Computed values

When intermetallic Ag5Al4 [I4/mmm, tetragonal] is calculated with PET-OMat-S (machine-learned potential), the elastic constant C44 is 28.00 GPa, the highest zone-centre vibration of the computed cell is 287.4 cm⁻¹, the Poisson's ratio (Hill average) is 0.377, the longitudinal speed of sound in a polycrystal is 4.131 km/s, the transverse speed of sound in a polycrystal is 1.837 km/s and the elastic Debye temperature is 240.7 K. We ran PET-OMat-S (machine-learned potential) on intermetallic FeCo3Ga4 [P4/mmm, tetragonal] and found that its elastic constant C44 is 102.1 GPa and its Poisson's ratio (Hill average) is 0.321.